First-principles data

Task: estimate the harmonic transition-state theory on optB88-vdW//rev-vdW-DF2 result for RhCl(PF3)2(a) → Rh(PF3)2(a) + Cl(a) on the Rh(111) surface with a preadsorbed silicon density of 10.2 atoms/nm² (lateral cell area: 1.57 nm²) (remark: the same calculation in rev-vdW-DF2 missed its lab check on clean surfaces' barriers; an adsorbed state may be short-lived; it may split as it lands; no saddle, as the path falls straight to the products; may be too fast, as any rise to the separated fragments isn't counted).
Answer: lg(k_fwd/s⁻¹) at 200 °C 9.9, lg(k_fwd/s⁻¹) at 300 °C 10.3 and lg(k_fwd/s⁻¹) at 400 °C 10.6

Task: estimate the HSE06 on r2SCAN geometries result for a Ga atom (bonded to 4 O; 3.84 Å from the defect) at interstitial H (charge -1; as a hydroxyl; nearest metals Ga at 2.4 Å, Zn at 2.5 Å, Zn at 2.5 Å, Zn at 2.9 Å and Ga at 3.1 Å) in low-density non-crystalline InGaZnO4 (mass density 5.53 g/cm³) (remark: such values missed their lab check; a learned potential made the glass; it may ionize in a larger cell; metals trap two of the electrons, and in HSE06 such forms are almost never as stable as charge +1; includes a lasting rearrangement of the glass; the sign means little, as η is near 1).
Answer: ⁷¹Ga quadrupolar coupling constant C_Q 13.8 MHz

Task: estimate the hybrid DFT (HSE06) result for a Si atom (bonded to 3 Si at 2.33 to 2.36 Å and 1 Ge at 2.43 Å; 0.9 Å into the Si0.75Ge0.25 from the interface) in a stack of SiO2 on Si0.75Ge0.25(110) strained to Si (remark: one small model of the interface).
Answer: IAO partial charge on Si in the ground state -0.20 e

Q: What does rev-vdW-DF2 give for H atom transfer from adsorbed CH3N(CH3)CHCH(CH3)O to the Si-terminated NiSi2(111) surface, leaving CH3N(CH2)CHCH(CH3)O* (remark: not checked against measurements)?
A: The reaction energy for separately adsorbed reactants and products is -0.25 eV.

Task: estimate the r2SCAN+rVV10 result for a Si atom (bonded to F and 3 C) of intact adsorbed SiMe3F on am-Al2O3 with a surface OH concentration of 7.2 per nm² (adsorbate coverage of 0.90 per nm²) (remark: one small patch, and a learned potential made the glass; the surface is metastable, as it has a lower form).
Answer: bonded Si–F distance 1.67 Å, minimum Si–C bond length 1.84 Å, largest bond length d(Si–C) 1.85 Å and height along the surface normal, measured from the adsorbate-free slab's topmost heavy atom 1.1 Å

Task: estimate the ωB97M-V//r2SCAN+rVV10 result for the reaction Ru(tmm)(CO)3 → Ru(tmm)(CO)2* + CO (Ru(tmm)(CO)3 = tricarbonyl(trimethylenemethane)ruthenium) at a full inhibitor layer of trimethoxy(phenyl)silane (bound by SiPh(OMe)3 + H* → SiC8H11O2* + CH4O; 2.1 per nm²), less one molecule per cell, on amorphous SiO2 film surface with an areal OH density of 4.1/nm² (slab cell with a surface area of 1.45 nm²) (remark: not checked against measurements; one patch of a glass that a learned potential made; the reference layer relaxed to a lower form; the slab has a lower form).
Answer: E(adsorbed products) − E(separated reactants) 0.37 eV and reaction energy between isolated reactants and isolated products 0.50 eV

Q: What does ωB97M-V/C-PCM//B3LYP-D4 with no outer waters give for the substitution step from [NbOF(OH)3(H2O)]⁻ to [NbOF2(OH)2(H2O)]⁻ in water (HF consumed, H2O released) (remark: not checked against measurements, and ωB97M-V/SMD's mean absolute error on binding constants is 8.1 log units)?
A: The logarithm of the equilibrium constant (log_10 K) at 25 °C is 10.4.

Task: estimate the HSE06-D3//r2SCAN+rVV10 result for O3 on an initially clean (10-10) surface of GaN (1.01 intact molecules per nm²) (remark: not checked against measurements; at best metastable, as a reacted form is lower in r2SCAN+rVV10).
Answer: energy of adsorption, negative when adsorption is favorable -2.70 eV

Q: What does DFT (r2SCAN) give for the bcc Mo(110) / L12 Zr3Al(111) junction (layers bottom-up, 18:4 surface cells, max. strain 2.3%, close-packed directions parallel) (remark: an idealized interface)?
A: The interfacial layer separation between the bottom Mo and the top Zr3Al is 2.39 Å, the shortest Mo-Al distance between the lower Mo and the upper Zr3Al is 2.74 Å and the shortest Mo-Zr distance between the lower Mo and the upper Zr3Al is 2.79 Å.

Q: What does DFT (r2SCAN) give for an In atom (bonded to 5 O; 2.47 Å from the defect) at an O vacancy holding one H (charge +1; as H on metal; the missing O was bonded to 3 In; nearest metals In at 2.0 Å, In at 2.2 Å, In at 2.5 Å, In at 3.2 Å and In at 3.7 Å) in amorphous In2O3 (remark: such values missed their lab check, which had only other elements; a learned potential made the glass)?
A: The ¹¹⁵In C_Q is 379 MHz and the EFG asymmetry parameter η is 0.02.

Task: estimate the B2GP-PLYP-D3(BJ)//ωB97X-D3(BJ) result for the gas-phase dissociative ionization e⁻ + 1-C4F8 → CF2CFCF2CF2⁺ + F + 2 e⁻ (parent molecule: octafluoro-1-butene) (remark: this method's mean absolute error is over its lab check's limit).
Answer: thermochemical reaction threshold ΔE(0 K) 13.93 eV

Q: What does RPBE//rev-vdW-DF2 give for *RuCl3 → *RuCl2 + *Cl over Ru(0001) (remark: no saddle, as the path falls straight to the products; the top lies below the separated reactants or products)?
A: The energy of the highest point on the proposed path relative to the adsorbed reactant is -0.06 eV.

Task: estimate the r2SCAN+rVV10 result for one Ne atom in amorphous silicon oxycarbide with 9% C and no H (modelled as Si42C10O64) (at one cell's bottleneck, in a ring of 9 Si and 9 O atoms, centred 2.44 Å from the nearest atom of the undisturbed glass, closest contact Ne to O 2.49 Å, at the transition state) (remark: the glass is a bond-switching model).
Answer: Bader effective charge of neon -0.02 e, Δr_max of the host atoms 0.09 Å and glass-network distortion energy ΔE_dist 0.03 eV

Task: estimate the r2SCAN + a Boltzmann size-effect model result for B2 ScCu in Pm-3m, #221 ((111) single crystal, transport along [10-1], fully diffuse surface scattering (p = 0)) (remark: not checked against measurements; its bulk resistivity comes from a calculation that missed its lab check).
Answer: electrical resistivity as a 5 nm thin film at 295 K 33.5 micro-ohm cm, electrical resistivity as a 10 nm thin film at 295 K 27.7 micro-ohm cm and electrical resistivity as a 20 nm thin film at 295 K 25.0 micro-ohm cm

Task: estimate the ωB97M-V/SMD//B3LYP-D4 with no outer waters result for [RuF(OH)4(H2O)]− in water (geometry: octahedral, multiplicity: 3).
Answer: Wiberg bond order of the Ru–F bond 0.43, minimum Ru–OH Wiberg bond order 0.55, maximum ruthenium–hydroxide bond order (Wiberg) 0.68 and Ru–O(H2O) WBI 0.24

Task: estimate the r2SCAN-D4//ωB97X-D3(BJ) result for the gas-phase ion-pair formation e⁻ + IrCp(CO)(SMe2) → IrCp(CO)⁻ + Me2S⁺ + e⁻ (remark: not checked against measurements).
Answer: thermochemical reaction threshold ΔE(0 K) 8.92 eV

Q: What does scalar-relativistic CCSD(T) give for an isolated neutral Li–Tl atom pair (lowest potential curve found, separated-atom asymptote set to zero) (remark: not checked against measurements; lacks spin-orbit coupling, which matters here)?
A: The V(r = 2.2 Å) is -0.002 eV and the V(r = 2.4 Å) is -0.489 eV.

Task: estimate the r2SCAN+rVV10 result for monoclinic (P21/c) Hf0.5Zr0.5O2 with Ba on 6.25% of the cation sites and compensating vacancies on 3.12% of the O sites (stress-free, one quasi-random Hf15Zr15Ba2O62 cell).
Answer: mean Bader charge on Ba atoms 1.54 e, mean Bader charge on Hf atoms 2.71 e, mean Bader charge on Zr atoms 2.67 e and mean Bader charge on O atoms -1.35 e

Task: estimate the CCSD(T)//ωB97X-D3(BJ) result for gaseous AlMe(tBu) (name: (tert-butyl)(methyl)aluminium).
Answer: adiabatic ionization energy 6.04 eV

Q: What does DFT (r2SCAN) give for an O atom (bonded to 1 In, 1 Ga and 1 Zn at 1.86 to 2.14 Å) in amorphous indium gallium zinc oxide with an atomic ratio of In:Ga:Zn = 2:1:1 (quenched structure 2, no defects) (remark: such values missed their lab check; a learned potential made the glass)?
A: The ¹⁷O quadrupole coupling constant (C_Q) is 4.12 MHz and the EFG asymmetry parameter η is 0.77.

Task: estimate the r2SCAN-D4//ωB97X-D3(BJ) result for gaseous SeS (name: selenium monosulfide) (remark: not checked against measurements).
Answer: VIE 9.31 eV, adiabatic ionization energy 9.28 eV, vertical electron affinity 1.51 eV and anion vertical detachment energy 1.78 eV

Q: What does optB88-vdW//r2SCAN+rVV10 give for the reaction aniline → NHPh* + H* (by N-H scission) on bare a-HfO2 (slab cell with a surface area of 1.19 nm²) (remark: r2SCAN+rVV10 missed its lab check on barriers; one patch of a glass that a learned potential made)?
A: The barrier height measured from the adsorbed state is 0.61 eV and the saddle-point energy relative to the isolated reactants is -1.47 eV.

Task: estimate the r2SCAN+rVV10 result for an unsupported 12-cation-layer Hf0.5Zr0.5O2 (001) slab cleaved from the tetragonal P42/nmc phase (pristine surface, alternating planes of hafnium and zirconium, indexed using lattice parameters 3.6, 3.6 and 5.2 Å) (remark: not checked against measurements).
Answer: γ_surf (mean of both faces) 1.70 J/m2, relative energy ΔE referenced to monoclinic P21/c bulk 321.8 meV per cation, total energy of the corresponding bulk phase relative to the bulk m-phase (P21/c) 94.5 meV per cation and vacuum-level difference ΔE_vac between the two sides (absolute value) 0.00 eV

Q: What does r2SCAN+rVV10//rev-vdW-DF2 give for Br atom transfer from adsorbed NbBr4 to the Si-terminated NbSi2(10-12) surface, leaving NbBr3* (remark: the same calculation in rev-vdW-DF2 missed its lab check)?
A: The activation energy from the adsorbed reactant is 0.11 eV.

Q: What does DFT (PBEsol) give for the Σ = 59 (553) symmetric tilt grain boundary about the [1-10] axis in fcc Ir (remark: not checked against measurements)?
A: The work of separation is 4.32 J/m2.

Task: estimate the RPBE ΔSCF on r2SCAN+rVV10 geometries result for a surface Ru atom (bonded to 6 Al and 4 Ru, and to C and Ga of the adsorbate; 0.2 Å above the adsorbate-free surface's top heavy atom; one of 2 alike) beside intact adsorbed GaMe3 on clean RuAl(110) (adsorbate coverage of 1.00 per nm²) (remark: its lab check passed, but had no case like this; at best metastable, as a reacted form is lower).
Answer: ΔBE(Ru 3d5/2) vs. the substrate peak 0.11 eV

Q: What does r2SCAN on r2SCAN+rVV10 geometries give for a surface Si atom (bonded to 3 Si, and to Si of the adsorbate; level with the adsorbate-free surface's top heavy atom) beside the adsorbed product of the step Si-H* + SiCl4 → Si-SiCl3* + HCl on silicon (100) surface in the 2×1 reconstruction with one hydrogen atom bonded to each dimer atom (adsorbate coverage of 0.85 per nm²) (remark: the product may have lower forms)?
A: The Q_Bader of Si (ground state) is 0.15 e and the Q_Bader of Si (final state, incl. core-hole charge) is -1.48 e.

Q: What does r2SCAN+rVV10 give for the reaction BH3(g) + H* → BH2* + H2(g) (exchange with a surface group; the two bonds swap partners) at a surface Si atom on H-covered Si0.75Ge0.25(001)-2×1, coherently strained to Si (−1.0% in-plane strain) (lateral cell area of 2.36 nm²) (remark: not checked against measurements; one random arrangement of the alloy; other bonds change too)?
A: The energy of the separated products relative to the separated reactants is -0.15 eV.

Task: estimate the harmonic transition-state theory on RPBE//rev-vdW-DF2 result for AlBrI2_ad → AlI2_ad + Br_ad on Al-terminated γ-TiAl (110).
Answer: lg(k_fwd/s⁻¹) at 200 °C 11.7, lg(k_fwd/s⁻¹) at 300 °C 11.8, lg(k_fwd/s⁻¹) at 400 °C 11.9, log10 of the site-normalized backward rate constant in s⁻¹ at unit coverages, 300 °C 11.1 and log10 of the reactive uptake coefficient per gas-surface collision at T = 300 °C 0.0

Task: estimate the DFT (r2SCAN) result for cerium-doped ZrO2 in the polar Pca2_1 phase, Ce on 6.25% of cation sites ((111) film, -1% biaxial strain, Zr30Ce2O64 SQS cell, single domain, axis 1 = long axis, axis 3 ∥ P (fluorite reference)) (remark: not checked against measurements).
Answer: d33,f along the film normal -3.84 pm/V

Q: What does r2SCAN-D4/SMD//B3LYP-D4 give for the aqueous cleavage of the Y-O bond of Y(OH)2(H2O)-OSi(OH)3 (a cluster model of a silicate of Y) by F⁻ (3 further explicit waters, etchant at 1 mol/L, a path on which the metal first binds the new group) (remark: this method missed its lab check; rough, as its top isn't a saddle; the metal has fewer neighbors than in many solids, so may react far more easily than its film; the metal may hold too few waters; ωB97M-V's barriers on metals are below measured ones; forms with a further bridge, which can be much lower, were left out)?
A: The activation free energy at 25 °C (largest rise from the reactants or any earlier minimum) is 30.3 kJ/mol and the log10 of the reaction rate per bond in 1/s from the Eyring equation at 25 °C with 1 M etchant is 7.5.

Task: estimate the DFT-LDA result for germanium-doped Hf0.5Zr0.5O2 in the polar Pca2_1 phase, Ge on 6.25% of cation sites (epitaxially strained to the (001) plane of the polar phase at +1% biaxial strain, in its own lowest-energy orientation, single Hf15Zr15Ge2O64 SQS) (remark: not checked against measurements).
Answer: smallest pseudocubic lattice constant 4.950 Å, intermediate pseudocubic lattice constant 5.027 Å and largest pseudocubic lattice parameter 5.266 Å